Formula & Symmetry & System & Method & Remark & Result \\
\hline
GeSi₃C₃Sn & P3m1, trigonal & +2% (0001) biaxial strain & GFN1-xTB (tight binding) & - & density of states within about 0.4 eV of the Fermi level 0.124 states/eV per atom; energy relative to the unstrained cell 12.37 meV/atom; mean in-plane stress, positive in tension 6.740 GPa \\
CoNiSi₄ & R3̄m, rhombohedral & -2.4% uniaxial strain parallel to [0001] & r²SCAN & - & density of states within about 0.4 eV of the Fermi level 0.187 states/eV per atom \\
Ga2ScB3As6 & P3m1 & - & GGA-PBE & doubtful & density of states within about 0.4 eV of the Fermi level 0.221 states/eV per atom \\
TiCrAlC & P3m1, trigonal & P3m1 ordering, 33% unlike pairs & r²SCAN & - & density of states within about 0.4 eV of the Fermi level 0.593 states/eV per atom \\
NbW₃Se₈ & P6̄m2, hexagonal & +3% (0001) biaxial strain & rVV10 & - & density of states within about 0.4 eV of the Fermi level 0.245 states/eV per atom; energy relative to the unstrained cell 22.80 meV/atom; mean in-plane stress, positive in tension 5.343 GPa \\
Sn₂SiGe₃ & Cm, monoclinic & +1.5% strain along the [010] axis, no transverse cell relaxation & r²SCAN & - & density of states within about 0.4 eV of the Fermi level 0.079 states/eV per atom; energy relative to the unstrained cell 1.910 meV/atom; uniaxial stress, positive in tension 1.722 GPa \\
Ga6N5P & P3m1 & +2% biaxial strain in the (0001) plane & r²SCAN & - & density of states within about 0.4 eV of the Fermi level 0.034 states/eV per atom \\
Au4Pd5Sn3 & P3m1 & on the lattice of Au4Cu5Sn3 & PW91 & - & density of states within about 0.4 eV of the Fermi level 0.373 states/eV per atom \\
Au6AsPO8 & P23 & on the lattice of Ag6AsPO8 & GGA-PBEsol & doubtful & density of states within about 0.4 eV of the Fermi level 0.350 states/eV per atom \\
WMo3Te8 & Pm & +1% biaxial strain in the (001) plane & LDA & - & density of states within about 0.4 eV of the Fermi level 0.351 states/eV per atom \\
W₃O & P3̄1c, trigonal & - & GGA-PBE & - & density of states within about 0.4 eV of the Fermi level 0.695 states/eV per atom \\
Pt₆Si₅ & P2₁/m, monoclinic & - & GGA-PBEsol & - & density of states within about 0.4 eV of the Fermi level 0.172 states/eV per atom \\